Calculated properties

## gaseous methylgallium (GaMe), C atom (bonded to 3 H and Ga), isolated molecule
RPBE ΔSCF on r2SCAN+rVV10 geometries results
remark: its lab check passed, but lacked some of these elements
C 1s XPS binding energy on the vacuum scale with single-line experimental calibration: 289.26 eV
XPS chemical shift of C 1s vs. C bonded to 4 H in CH4(g): -1.58 eV

## α-cristobalite SiO2(101) surface with 4.9 single silanol groups per nm², C atom (in C8H21HfN2O2; bonded to 2 H, N and C; one of 2 alike) of the adsorbed product of the step O-Hf(NEtMe)3* + glycol → O-Hf(NEtMe)2(OCH2CH2OH)* + HNEtMe (earlier: Hf(NEtMe)4 binds at O-H and loses NEtMe as HNEtMe), coverage 0.61 per nm²
r2SCAN ΔSCF on r2SCAN+rVV10 geometries results
remark: its lab check passed, but had no case like this; the product may have lower forms
binding energy Eb of the carbon 1s level with respect to the vacuum level of the surface without adsorbates (calibrated to one measured line): 290.82 eV

## Mo(110), with half a layer of O in threefold hollows (2×1), C atom (bonded to 3 H and Ga, and to Mo of the surface) of intact adsorbed GaMe3, coverage 0.89 per nm²
PBEsol ΔSCF on r2SCAN+rVV10 geometries results
remark: its lab check passed, but had no case like this; at best metastable, as a reacted form is lower
Fermi-referenced C 1s XPS binding energy calibrated to a single measured peak: 283.43 eV

## bare W(110), C atom (in C2H5; bonded to 3 H and C, and to W of the surface) of reacted ZnEt2 (split into C2H5Zn (on W) and C2H5 (on W)), coverage 0.88 per nm²
PBEsol ΔSCF on r2SCAN+rVV10 geometries results
remark: its lab check passed, but had no case like this; other products may be lower
Fermi-referenced C 1s XPS binding energy calibrated to a single measured peak: 284.97 eV

## bare amorphous InGaZnO4, C atom (bonded to 3 H and Si; one of 3 alike) of intact adsorbed SiMe3Cl, coverage 0.86 per nm²
PBEsol ΔSCF on r2SCAN+rVV10 geometries results
remark: its lab check passed, but had no case like this; one small patch, and a learned potential made the glass; at best metastable, as a reacted form is lower
binding energy Eb of the carbon 1s level with respect to the vacuum level of the surface without adsorbates (calibrated to one measured line): 290.16 eV

## Si(100)-(2×1):H with H–Si–Si–H dimers, C atom (in CH3O; bonded to 3 H and O) of reacted HCHO (turned into CH3O (with H from the slab, on Si)), coverage 0.85 per nm²
HSE06 ΔSCF on r2SCAN+rVV10 geometries results
remark: other products may be lower
binding energy Eb of the carbon 1s level with respect to the vacuum level of the surface without adsorbates (calibrated to one measured line): 290.90 eV

## Al(111) (clean surface), C atom (bonded to 3 H and N; one of 2 alike) of intact adsorbed SiMe3(NMe2), coverage 0.91 per nm²
PBEsol ΔSCF on r2SCAN+rVV10 geometries results
remark: its lab check passed, but had no case like this; the hole is probably overscreened in this small cell
Fermi-referenced C 1s XPS binding energy calibrated to a single measured peak: 286.34 eV

## p(2×2)-O/Ir(111) (0.25 ML, fcc hollow), C atom (bonded to 3 H and C; one of 2 alike) of intact adsorbed acetone, coverage 0.98 per nm²
PBEsol ΔSCF on r2SCAN+rVV10 geometries results
Fermi-referenced C 1s XPS binding energy calibrated to a single measured peak: 284.68 eV

## amorphous Si3N4 with NH2 and NH surface densities of 4.3 and 4.3 nm⁻², respectively, C atom (bonded to 3 H and N; one of 2 alike) of intact adsorbed HNMe2, coverage 0.86 per nm²
HSE06 ΔSCF on r2SCAN+rVV10 geometries results
remark: its lab check passed, but had no case like this; one small patch, and a learned potential made the glass; the surface is metastable, as it has a lower form
binding energy Eb of the carbon 1s level with respect to the vacuum level of the surface without adsorbates (calibrated to one measured line): 290.08 eV

## Ru(0001) (clean surface), C atom (in C9H10O3Ru; bonded to O, and to 3 Ru of the surface) of reacted tricarbonyl(2,3-dimethylbutadiene)ruthenium (split into C8H10O2Ru (on Ru) and CO (on Ru)), coverage 0.99 per nm²
RPBE ΔSCF on r2SCAN+rVV10 geometries results
remark: its lab check passed, but had no case like this; other products may be lower
Fermi-referenced C 1s XPS binding energy calibrated to a single measured peak: 284.80 eV

## pristine α-Al2O3(0001), C atom (bonded to 3 H and C; one of 4 alike) of intact adsorbed SiH2(NEt2)2, coverage 0.73 per nm²
HSE06 ΔSCF on r2SCAN+rVV10 geometries results
remark: its lab check passed, but had no case like this; partly dissociated, with a bond stretched by over 18%
binding energy Eb of the carbon 1s level with respect to the vacuum level of the surface without adsorbates (calibrated to one measured line): 289.72 eV

## bare NiSi(010), in the setting Pnma, whose b is the shortest axis, C atom (in C2H5Ga; bonded to 2 H, C and Ga) of reacted GaEt3 (split into C2H5Ga (on Ni) and 2 × C2H5 (on Si)), coverage 0.89 per nm²
PBEsol ΔSCF on r2SCAN+rVV10 geometries results
remark: its lab check passed, but had no case like this; the thin slab distorts; the surface is metastable, as it has a lower form; other products may be lower
Fermi-referenced C 1s XPS binding energy calibrated to a single measured peak: 284.15 eV

## (111)-oriented CoSi2 with a bare surface ending in the atomic planes Si, Co, Si, C atom (bonded to 2 H, and to Si and Co of the surface) of intact adsorbed CH2, coverage 0.91 per nm²
r2SCAN ΔSCF on r2SCAN+rVV10 geometries results
remark: its lab check passed, but had no case like this
Fermi-referenced C 1s XPS binding energy calibrated to a single measured peak: 282.40 eV

## gaseous tris(dimethylamido)antimony (Sb(NMe2)3), C atom (bonded to 3 H and N; one of 6 alike), isolated molecule
RPBE ΔSCF on r2SCAN+rVV10 geometries results
remark: its lab check passed, but lacked some of these elements
C 1s XPS binding energy on the vacuum scale with single-line experimental calibration: 290.79 eV
XPS chemical shift of C 1s vs. C bonded to 4 H in CH4(g): -0.05 eV

## a-HfO2 with OH coverage of 6.7 nm⁻², C atom (bonded to 2 H, O and C) of intact adsorbed EtOH, coverage 0.84 per nm²
HSE06 ΔSCF on r2SCAN+rVV10 geometries results
remark: its lab check passed, but had no case like this; one small patch, and a learned potential made the glass
binding energy Eb of the carbon 1s level with respect to the vacuum level of the surface without adsorbates (calibrated to one measured line): 291.48 eV

## clean (10-10) surface of AlN, C atom (in CH3O; bonded to 3 H and O) of reacted MeOH (split into CH3O (on Al) and H (on N)), coverage 1.08 per nm²
PBEsol ΔSCF on r2SCAN+rVV10 geometries results
remark: its lab check passed, but had no case like this; other products may be lower
binding energy Eb of the carbon 1s level with respect to the vacuum level of the surface without adsorbates (calibrated to one measured line): 290.38 eV

## bare TiN(100), C atom (in C3H5O2; bonded to 2 O and C) of reacted EtCOOH (split into C3H5O2 (on Ti) and H (on Ti)), coverage 0.86 per nm²
RPBE ΔSCF on r2SCAN+rVV10 geometries results
remark: its lab check passed, but had no case like this; other products may be lower
Fermi-referenced C 1s XPS binding energy calibrated to a single measured peak: 287.35 eV

## clean (110) surface of RuAl, C atom (in C2CoNO3; bonded to O and Co, and to 2 Ru and Al of the surface) of reacted Co(CO)3(NO) (split into C2CoNO3 (on Al and Ru) and CO (on Ru)), coverage 1.00 per nm²
RPBE ΔSCF on r2SCAN+rVV10 geometries results
remark: its lab check passed, but had no case like this; other products may be lower
Fermi-referenced C 1s XPS binding energy calibrated to a single measured peak: 285.28 eV

## gaseous tetrakis(ethylmethylamido)titanium (Ti(NEtMe)4), C atom (bonded to 3 H and N; one of 4 alike), isolated molecule
RPBE ΔSCF on r2SCAN+rVV10 geometries results
C 1s XPS binding energy on the vacuum scale with single-line experimental calibration: 290.55 eV
XPS chemical shift of C 1s vs. C bonded to 4 H in CH4(g): -0.29 eV

## gaseous triisopropoxoaluminium (Al(OiPr)3), C atom (bonded to 3 H and C; one of 6 alike), isolated molecule
r2SCAN ΔSCF on r2SCAN+rVV10 geometries results
remark: its lab check passed, but lacked some of these elements
C 1s XPS binding energy on the vacuum scale with single-line experimental calibration: 290.27 eV
XPS chemical shift of C 1s vs. C bonded to 4 H in CH4(g): -0.57 eV
initial-state part of BE(C 1s) − BE(1s of C bonded to 4 H in CH4 gas): 0.14 eV
final-state contribution to the C 1s core-level shift relative to C bonded to 4 H in gas-phase CH4: -0.71 eV

## gaseous cyclopentadiene (CpH), C atom (bonded to H and 2 C; C-C 1.35 to 1.49 Å; one of 2 alike), isolated molecule
RPBE ΔSCF on r2SCAN+rVV10 geometries results
C 1s XPS binding energy on the vacuum scale with single-line experimental calibration: 289.97 eV
XPS chemical shift of C 1s vs. C bonded to 4 H in CH4(g): -0.87 eV

## gaseous propene, C atom (bonded to 3 H and C), isolated molecule
HSE06 ΔSCF on r2SCAN+rVV10 geometries results
C 1s XPS binding energy on the vacuum scale with single-line experimental calibration: 290.88 eV
XPS chemical shift of C 1s vs. C bonded to 4 H in CH4(g): 0.04 eV

## hydroxylated anatase TiO2(001) at a terminal OH coverage of 4.7 nm⁻², C atom (in C3H9Si; bonded to 3 H and Si; one of 3 alike) of the adsorbed product of the step O-H* + SiMe3(NMe2) → O-SiMe3* + HNMe2, coverage 0.78 per nm²
PBEsol ΔSCF on r2SCAN+rVV10 geometries results
remark: its lab check passed, but had no case like this; the real surface's full reconstruction is left out; the product may have lower forms
binding energy Eb of the carbon 1s level with respect to the vacuum level of the surface without adsorbates (calibrated to one measured line): 289.20 eV

## gaseous diisopropylzinc (Zn(iPr)2), C atom (bonded to 3 H and C; one of 4 alike), isolated molecule
r2SCAN ΔSCF on r2SCAN+rVV10 geometries results
remark: its lab check passed, but lacked some of these elements
C 1s XPS binding energy on the vacuum scale with single-line experimental calibration: 290.21 eV
XPS chemical shift of C 1s vs. C bonded to 4 H in CH4(g): -0.63 eV
initial-state part of BE(C 1s) − BE(1s of C bonded to 4 H in CH4 gas): 0.16 eV
final-state contribution to the C 1s core-level shift relative to C bonded to 4 H in gas-phase CH4: -0.79 eV

## clean (001) face of TiSi2 in the C54 structure, C atom (bonded to H, C and N) of intact adsorbed pyrrole, coverage 0.64 per nm²
r2SCAN ΔSCF on r2SCAN+rVV10 geometries results
remark: its lab check passed, but had no case like this; the thin slab distorts; the surface is metastable, as it has a lower form
Fermi-referenced C 1s XPS binding energy calibrated to a single measured peak: 285.21 eV

## clean (110) surface of NiAl, C atom (bonded to O and Cr, and to Ni of the surface; one of 2 alike) of intact adsorbed Cr(CO)6, coverage 1.08 per nm²
PBEsol ΔSCF on r2SCAN+rVV10 geometries results
remark: its lab check passed, but had no case like this; at best metastable, as a reacted form is lower
Fermi-referenced C 1s XPS binding energy calibrated to a single measured peak: 285.63 eV